First-principles data

With revTPSS, we obtain for tetragonal GaHf4Zn (I422) a formation energy of -0.30 eV per atom.
With GAM, we obtain for orthorhombic ordered YHf0.5Zr0.5Sb (Immm) a density of states within about 0.4 eV of the Fermi level of 0.905 states/eV per atom and an energy of mixing from YZrSb and YHfSb in the I4/mmm structure of -1.682 meV/atom.
With r2SCAN, we obtain for monoclinic ordered Hf0.25Zr0.75O2 (P2/m) a lowest optical phonon at the zone centre (negative if imaginary) of 88.67 cm⁻¹, a mean lattice thermal conductivity at 300 K of 13.65 W/(m K) and a mean lattice thermal conductivity at 300 K with a single isotope of each element of 13.79 W/(m K).
Calculations on CsCaLaI6 (P312) with PET-MAD-S 1.6 (machine-learned potential) yield a lowest optical phonon at the zone centre (negative if imaginary) of 16.29 cm⁻¹.